Crystal & Space group & Functional & Calculated bandgap [eV] \\
\hline
Zr2CP & P4/mmm & r2SCAN & 0.00 \\